DFT results

Crystal	Case	Functional	Remark	Result
otherwise Br-passivated Si(001)-2×1 surface	reaction SiH2Cl2(g) → SiHCl2* + H* (dissociative adsorption) at the two atoms of one dimer (bare Si and bare Si), surface supercell of 2.36 nm²	transition-state theory on RPBE//r2SCAN+rVV10	r2SCAN+rVV10 missed its lab check on barriers	log rate (base 10, s⁻¹ per free site) with the gas at 1 Torr as the initial state, at 400 °C -4.5; log rate (base 10, s⁻¹ per free site) with the gas at 1 Torr as the initial state, at 600 °C -3.2; log rate (base 10, s⁻¹ per free site) with the gas at 1 Torr as the initial state, at 800 °C -2.3; log rate (base 10, s⁻¹ per free site) with the gas at 1 Torr as the initial state, at 1000 °C -1.7
α-cristobalite SiO2(101) surface with a coverage of 4.9 F/nm²	etch step (*O)2SiF2 + HF(g) → (*O)SiF3 + *OH (HF breaking the Si-O back bond; once the site has reacted with 1 HF), in-plane cell area of 1.63 nm²	transition-state theory on HSE06-D3(BJ)//r2SCAN+rVV10 with a CCSD(T) cluster correction	r2SCAN+rVV10 missed its lab check on barriers	log10 of the rate of passage through the TS in s⁻¹ per free site from the gas-phase reactant at 1 Torr and 25 °C -16.4; log10 of the rate of passage through the TS in s⁻¹ per free site from the gas-phase reactant at 1 Torr and 250 °C -8.4; log10 of the rate of passage through the TS in s⁻¹ per free site from the gas-phase reactant at 1 Torr and 600 °C -4.1; log base 10 of the per-second reaction rate constant of the adsorbed species at 25 °C -9.0